First-principles data

Within SCAN, HfSi₄Ti₅ (space group P4/m, #83) is found to have a theoretical E_gap of 0.00 eV. Within PBEsol, carbon dioxide (space group P4₂/mnm, #136) is found to have a theoretical E_g (direct) of 7.121 eV. Within HSE06, Sr3C (space group Cmme) (at 2 GPa) is found to have a theoretical E_gap of 0.00 eV. Within r²SCAN, AgCu₅Ni₂ (space group C2/m, #12) (+3% strain along the [001] axis, no transverse cell relaxation) is found to have a density of states within about 0.2 eV of the Fermi energy of 0.485 states/eV per atom, an electron spin polarization in an energy window around E_F of -27.64 %, a maximum atom-resolved spin moment of 0.461 μ_B, an elastic strain energy of 8.304 meV atom⁻¹ and a uniaxial tensile stress (negative in compression) of 7.049 GPa. Nb2FeIr (space group P4/mmm) was studied in MACE-MPA-0 (machine-learned potential), where its average volume per atom equals 15.5 Å³/atom. Mo₂NiSi₂ (space group C2/m, #12) was studied in r²SCAN, where its formation energy from the elements equals -0.36 eV per atom. CrO₆RbTe (space group P312, #149) (at 5 gigapascals) was studied in PBEsol+DMFT, where its largest paramagnetic-state d-shell local moment at long times equals 1.013 μ_B, its max. instantaneous d moment equals 1.831 μ_B and its mass enhancement m*/m equals 3.405. Within HSE06+D3(BJ), C₅H₈NO₃PS (space group P2₁/c, #14) (at 3 gigapascals) is found to have a theoretical E_g (direct) of 3.740 eV. Within PET-OMAD-S (machine-learned potential), CdMgSe₂ (space group P3m1, #156) is found to have a formation energy from the elements of -0.89 eV per atom. AlNi (space group C2/m, #12) was studied in SG4, where its density of states within about 0.2 eV of the Fermi energy equals 0.403 states/eV per atom. Within vdW-DF-cx, CI₂La₂ (space group P3̄m1, #164) is found to have a C33 of 43.00 GPa, a C44 of 10.68 GPa and a Poisson's ratio ν_H in the Hill approximation of 0.267. Al₅As₄B₂Bi₃ (space group R3m, #160) (in the B₂Al₅As₄Sb₃ lattice) was studied in r²SCAN, where its ⟨d_NN⟩ equals 2.395 Å and its mean distance d_avg of the 4 nearest atoms from the Bi site equals 2.523 Å. Within r²SCAN, CuAlF6 (space group P-3) (-2.4% biaxial strain in the (0001) plane, other dimensions held) (remark: doubtful) is found to have a magnetization M of 0.08 μB/atom. Within SevenNet-0 (machine-learned potential), HgPb₂S₅Sn₂ (space group Cm, #8) (Cm ordering, 50% unlike pairs) is found to have a configurational energy relative to the ordered Cm structure containing 14% unlike pairs of 0.627 meV atom⁻¹. O₄SiSn (space group Pmmm, #47) was studied in PBEsol, where its average volume per atom equals 10.1 Å³/atom. Within PET-OMat-S (machine-learned potential), CdMo₃ (space group Pm3̄n, #223) is found to have a formation energy from the elements of 0.40 eV per atom. Within rSCAN, Pb2Hf2ZrO8 (space group C2/m) (remark: doubtful) is found to have an electron band mass of 1.04 m₀. Within r²SCAN, HgMgPdZr (space group F4̄3m, #216) is found to have a min. optical phonon freq. at Γ (imag. as negative) of 72.21 cm^-1. Al₂GeO₇Sn (space group Cm, #8) was studied in HSE06, where its mean distance d_avg of the 6 nearest atoms from the Al site equals 2.054 Å. Within PET-OMAD-S (machine-learned potential), AlC₂Nb₂Zr (space group P6₃/mmc, #194) is found to have a bulk modulus B_0 of 170 GPa. Ni₂Pt₅ (space group I4/mmm, #139) ([110] axis strained uniaxially by +1.5%) was studied in r²SCAN, where its density of states within about 0.2 eV of the Fermi energy equals 1.196 states/eV per atom, its electron spin polarization in an energy window around E_F equals -25.87 % and its maximum atom-resolved spin moment equals 0.823 μ_B. Within GAM, CoH₆K₂Mg (space group P3̄m1, #164) (at 7.5 gigapascals) is found to have an average volume per atom of 11.5 Å³/atom. Within MS0, La4ZnCdAs8 (space group I-42m) is found to have a density of states within about 0.4 eV of the Fermi energy of 0.231 states/eV per atom. MnSc₄Se₈Zn (space group F4̄3m, #216) was studied in PET-OMat-S (machine-learned potential), where its min. optical phonon freq. at Γ (imag. as negative) equals 65.34 cm^-1. Ni₃Pt₄ (space group R3, #146) (spin polarisation off) was studied in TM (remark: doubtful: it includes the strain energy of another functional's geometry), where its total energy relative to the FM-initialised calculation equals 64.39 meV per Ni atom. CdGeO₈Zn₅ (space group Immm, #71) (in the Zn₅CdSnO₈ lattice) was studied in PBEsol, where its onset energy of strong light absorption (abs. coeff. 10/μm) equals 2.914 eV, its reflectivity at 589 nm equals 18.60 %, its refractive index at 589 nm equals 2.509, its extinction coefficient at 589 nm equals 0.131, its refractive index at 193 nm equals 2.325 and its extinction coefficient at 193 nm equals 0.791. BiCsSr (space group P4/nmm, #129) (at 3 gigapascals) was studied in DD-RSH-CAM, where its theoretical E_gap equals 1.90 eV. BiSbSc₂ (space group P6₃/mmc, #194) was studied in r²SCAN, where its D_calc equals 6.563 g/cm^3 and its ⟨d_NN⟩ equals 2.965 Å. Ag₃Ni (space group P4/mmm, #123) was studied in r²SCAN, where its density of states within about 0.2 eV of the Fermi energy equals 0.559 states/eV per atom and its ⟨v_F⟩ equals 5.395 10⁵ m/s. Ag₄Mg₅Tl (space group P4/mmm, #123) ((001) in-plane biaxial strain of +4.5%, no out-of-plane cell relaxation) was studied in PBEsol, where its theoretical E_gap equals 0.00 eV. ZrIr7 (space group Fm-3m) was studied in PET-OMat-S (machine-learned potential), where its shear modulus (VRH average) equals 177.4 GPa, its Young's modulus E in the Hill approximation equals 442.4 GPa, its C11 equals 465.8 GPa, its C12 equals 204.2 GPa, its C44 equals 217.6 GPa and its Poisson's ratio ν_H in the Hill approximation equals 0.247. Experimentally, MgSe (zinc blende, F-43m) has a band gap of 4.05 eV (300 K). Within evGW0@r²SCAN, magnesium selenide (space group I4̄3m, #217) is found to have a theoretical E_g (direct) of 5.116 eV and a median of the optical transition energies of 8.501 eV.